{"formula": "monoclinic ZrO2", "sg": "P21/c", "case": "Ru on Zr's site, charge -3, spin 1/2, about C1 symmetry, nucleus: Zr with 7 O at 1.98 to 2.30 Å, 3.65 Å from the atom with the most spin", "xc": "HSE", "remark": "hardly checked against measurements for such a metal; this charge is never the stable one; the isotropic part lacks core polarization", "axial hyperfine parameter b of ⁹¹Zr (defined by A∥ = a + 2b) [MHz]": -0.43}
{"formula": "cubic BN", "case": "V_{B}–H_{i}, charge -1, spin 1/2, about Cs symmetry, nucleus: N with 3 B at 1.52 to 1.53 Å, with the most spin", "xc": "PBEsol on HSE06 geometries", "¹⁴N isotropic hyperfine coupling constant [MHz]": 28.4, "nitrogen-14 anisotropic hyperfine parameter (A∥ − a)/2 [MHz]": 25.0, "C_Q(¹⁴N) [MHz]": 1.07, "Voronoi spin population of the atom [electrons]": 0.461}
{"formula": "polar orthorhombic (Pca21) HfO2 with Er on 6.25% of the cation sites and compensating vacancies on 1.56% of the O sites", "case": "(111) film at 0% biaxial strain, one quasi-random Hf30Er2O63 cell, uniform polarization reversal with the polar and spacer layers swapping roles", "xc": "r2SCAN+rVV10", "mean anion displacement relative to the cations [Å]": 0.543, "effective anion charge averaged over the switching path [e]": -1.95}
{"formula": "reactant complex of the gas-phase protolysis Ru(CH3)Cp(CO)2 + HCOOH → Ru(HCOO)(CH3)(CO)2 + CpH", "case": "spin singlet", "xc": "ωB97X-D3(BJ)", "relative entropy at 298 K and 1 bar (vs. separated reactants) [J/(mol K)]": -152.3, "sum of Hirshfeld atomic charges Σq over the fragment from reactant 1 [e]": 0.05}
{"formula": "amorphous In-Ga oxide (In:Ga = 1:5)", "case": "O atom (bonded to 1 In and 2 Ga; 3.99 Å from the defect) at an O vacancy holding one H (charge -1; as H on metal; the missing O was bonded to 1 In and 2 Ga; nearest metals Ga at 1.8 Å, In at 2.1 Å, Ga at 2.1 Å, Ga at 3.4 Å and Ga at 3.6 Å)", "xc": "r²SCAN", "remark": "such values missed their lab check; a learned potential made the glass; metals trap two of the electrons, and in HSE06 such forms are almost never as stable as charge +1", "¹⁷O QCC (C_Q) [MHz]": 5.41, "quadrupolar asymmetry parameter η_Q": 0.48}
{"formula": "Mo((CH3)3CN)2(N(CH3)2)2 adsorbed on Mo(110) precovered with 14.3 Al per nm²", "case": "in-plane cell area 1.75 nm²", "xc": "r2SCAN+rVV10//rev-vdW-DF2", "remark": "the same calculation in rev-vdW-DF2 missed its lab check on clean surfaces", "adsorption energy, with more negative values meaning stronger binding [eV]": -2.55, "coverage-induced change in adsorption energy from the clean surface (positive if weaker) [eV]": 2.73}
{"formula": "amorphous Ga2O3", "case": "Ga atom (bonded to 4 O; 3.09 Å from the defect) at an O vacancy (charge 0; the missing O was bonded to 3 Ga; nearest metals Ga at 1.6 Å, Ga at 1.8 Å, Ga at 2.1 Å, Ga at 3.1 Å and Ga at 3.3 Å)", "xc": "r²SCAN", "remark": "not checked against measurements; a learned potential made the glass; with the core hole its sign may differ", "initial-state Ga 1s core-level shift (CLS) from the mean Ga binding energy in the defect-free film [eV]": 0.34, "Ga 1s binding energy shift in the initial-state approximation, relative to the same atom without the defect [eV]": 0.14}
{"formula": "Al(CH3)2Cp adsorbed on Al-terminated D023-ZrAl3(110)", "xc": "r2SCAN+rVV10//rev-vdW-DF2", "remark": "the same calculation in rev-vdW-DF2 missed its lab check on binding energies; some starts fell apart, so it may be short-lived", "free energy of adsorption with harmonic vibrational contributions at 200 °C and 10 Pa [eV]": -0.11, "free energy of adsorption with harmonic vibrational contributions at 300 °C and 10 Pa [eV]": 0.19, "free energy of adsorption with harmonic vibrational contributions at 400 °C and 10 Pa [eV]": 0.48}
{"formula": "Hf(N(CH3)2)2(NH2)Cp adsorbed on Hf/N-terminated HfN(100)", "xc": "rev-vdW-DF2", "remark": "this method missed its lab check", "ΔE_form (ref. Hf(s), CH4(g), NH3(g), H2(g)) [eV]": 3.81}
{"formula": "amorphous In-Zn oxide (In:Zn = 1:3)", "case": "O atom (bonded to 2 In and 2 Zn at 1.97 to 2.24 Å), defect-free, quenched sample 5", "xc": "r²SCAN", "remark": "such values missed their lab check; a learned potential made the glass", "¹⁷O QCC (C_Q) [MHz]": 2.43, "quadrupolar asymmetry parameter η_Q": 0.18}
{"formula": "α-cristobalite SiO2(101) slab bearing 4.9 single silanols (≡Si-OH) per square nanometer of surface", "case": "band of the O-H stretch of OH bonded to Si and Zr (one mode per cell) at the reacting site before the step Zr-O-H* + HfCl4 → Zr-O-HfCl3* + HCl (earlier: ZrCl4 binds at O-H and loses Cl as HCl, then H2O replaces the grafted group's Cl with OH, releasing HCl (three times)), in-plane cell area of 1.6 nm²", "xc": "rev-vdW-DF2", "remark": "not checked against measurements", "out-of-plane IR intensity per cell [km/mol]": 13}
{"formula": "bare Cu(100) surface", "case": "Ge atom (in GeH3; bonded to 3 H, and to 4 Cu of the surface) of reacted GeH4 (split into GeH3 (on Cu) and H (on Cu)), adsorbed at an areal density of 0.99/nm²", "xc": "r2SCAN ΔSCF on r2SCAN+rVV10 geometries", "remark": "its lab check passed, but had no case like this; a 3p hole stands in for the 3d one; other products may be lower", "BE(Ge 3d5/2) relative to the Fermi edge with single-line experimental calibration [eV]": 29.59}
{"formula": "a-HfO2, initially bare, after adding HF at 10.0 nm⁻²", "case": "recoil ejection of HF from the surface, entire HF fragment knocked perpendicularly away from the surface, initially held by 1 F–Hf bond with its F atom 1.84 Å lower than the highest atom, lateral cell area 1.19 nm², 0 K", "xc": "RPBE on r2SCAN geometries", "remark": "not checked against measurements; a learned potential made the glass", "unrelaxed removal energy of neutral HF (all atoms fixed) [eV]": 1.01}
{"formula": "Si dangling bond back-bonded to two Si and one O near the HfO2/Si(001) interface", "case": "0.6 Å into the Si from interface 2, the lower (001) face of Si against HfO2, total charge -1, reaction: Si-H → H in one of that atom's back bonds", "xc": "r2SCAN + transition-state theory with a kT/h prefactor", "remark": "one path at one site in one model; a carrier stays in the bands, so the reacting atoms have another charge; the same calculation in HSE06 missed its lab check", "log10 of the ZPE-corrected forward rate constant in s⁻¹ at 125 °C": -11.8, "log10 of the ZPE-corrected forward rate constant in s⁻¹ at 400 °C": -1.4}
{"formula": "O vacancy with added H and OH near the interface of GeO2 on Ge(001)", "case": "0.4 Å deep in a-GeO2, measured from interface 1", "xc": "r²SCAN", "remark": "one site in one model; a lower structure may be missing; not checked against measurements", "passivation reaction energy (negative if exothermic) exchanging atoms with H2 molecules and O2 molecules at a Fermi level at mid-gap of Ge [eV]": -3.45, "passivation reaction energy (negative if exothermic) from H2O (Fermi level at mid-gap of Ge) [eV]": -0.97}
{"formula": "gas-phase dissociation Sc(iPr)Cl2 → Sc(iPr)Cl + Cl", "xc": "B2GP-PLYP-D3(BJ)//ωB97X-D3(BJ)", "remark": "not checked against measurements", "D_0 [eV]": 5.40}
{"formula": "a-Ga-Zn-O (cation ratio Ga:Zn = 1:1)", "case": "O atom (neighbours Ga at 1.86 Å (which has 4 O), Ga at 1.93 Å (4 O), Ga at 1.97 Å (4 O); 1.86 Å from the defect) at an O vacancy (charge +2; the missing O was bonded to 2 Ga and 1 Zn; nearest metals Ga at 2.0 Å, Ga at 2.4 Å, Zn at 2.7 Å, Ga at 3.5 Å and Ga at 3.7 Å), broadened by 1 eV, energy scale aligned to the experimental peak of ZnO", "xc": "LAK with a full core hole on r2SCAN geometries", "remark": "not checked against measurements; a learned potential made the glass", "O K-edge absorption cross section at the 1st of 3 peaks [Mb]": 1.12, "O K-edge XAS intensity at the top of peak 2 of 3 (as a cross section) [Mb]": 1.02, "O K-edge XANES peak cross-section (peak 3 of 3) [Mb]": 0.44}
{"formula": "aniline adsorbed on amorphous Ta2O5 with 4.7 OH per nm²", "case": "intact molecule, surface coverage 0.79 nm^-2", "xc": "rev-vdW-DF2//r2SCAN+rVV10", "remark": "not checked against measurements; one small patch, and a learned potential made the glass; the surface is metastable, as it has a lower form", "E_ad (negative values indicate attraction to the surface) [eV]": -1.16}
{"formula": "bulk solid phase of SnF4", "sg": "I4/mmm", "case": "etch reaction SnF4(s) + 3 Htfac(g) → SnF(tfac)3(g) + 3 HF(g) (tfac = trifluoroacetylacetonate)", "xc": "r2SCAN+rVV10", "net reaction energy per atom removed [eV]": 1.68}
{"formula": "sinoite (Si2N2O)", "case": "point defect Mn_{Si}, charge -2, spin 5/2, about C1 symmetry, nucleus: Si with 1 O at 1.56 Å and 3 N at 1.75 Å, 3.13 Å from the atom with the most spin", "xc": "PBEsol on HSE06 geometries", "Voronoi spin population of the atom [electrons]": 0.017}
{"formula": "RhSi", "sg": "No. 62", "case": "point defect Fe_{Rh}", "xc": "r²SCAN", "remark": "not checked against measurements", "heat of solution of iron (references: bulk Fe and bulk Rh) [eV]": 1.42}
{"formula": "gaseous Fe(CO)3(py)", "case": "name: tricarbonyl(pyridine)iron", "xc": "ωB97M-V//ωB97X-D3(BJ)", "Fe 3d character of the orbital vacated on vertical ionization [%]": 56, "C 2p character of the orbital vacated on vertical ionization [%]": 22, "O 2p character of the orbital vacated on vertical ionization [%]": 16, "root-mean-square orbital radius r_rms of the electron removed by vertical ionization [Å]": 1.6}
{"formula": "ZnGaInO4", "sg": "No. 10", "case": "point defect Re_{Ga}, Ga and Zn ordered in rows, charge +2, spin 1, about Cs symmetry, nucleus: O with 1 Re at 1.81 Å and 2 Zn at 2.08 Å, 1.81 Å from the atom with the most spin", "xc": "r2SCAN on HSE06 geometries", "¹⁷O quadrupole coupling constant [MHz]": 5.68, "Voronoi spin population of the atom [electrons]": 0.112}
{"formula": "bare TiN(100)", "case": "ordered monolayer of the alcohol C18H38O (R-OH → RO* + ½ H2, R = octadecyl), 3.74 molecules per nm², 1 per cell", "xc": "r2SCAN+rVV10 on rev-vdW-DF2 geometries", "remark": "this kind of calculation missed its lab check; such changes were mostly too negative", "overlayer-induced change in work function ΔW [eV]": 0.16}